First-principles data

rev-vdW-DF2 run on Ru_Ta in TaSi2(10-12) (Si-terminated, site depth 0.8 Å) finished: Ru height above the topmost atoms of the clean surface = -1.03 Å, Ru displacement from the ideal lattice site = 0.26 Å, closest ruthenium–silicon contact distance = 2.40 Å, Bader charge of the ruthenium atom = -0.74 e, Δr_max (host atoms) = 0.26 Å
rev-vdW-DF2 run on one Ru-for-Si substitution 2.7 Å deep in IrSi(011) with Si termination, indices refer to a cell with b < a < c (remark: a whole plane shifted sideways, so it may depend on the slab's size) finished: Ru height above the topmost atoms of the clean surface = -2.52 Å, Ru displacement from the ideal lattice site = 0.17 Å, closest ruthenium–iridium contact distance = 2.44 Å, closest ruthenium–silicon contact distance = 2.74 Å, Bader charge of the ruthenium atom = 0.30 e, Δr_max (host atoms) = 0.44 Å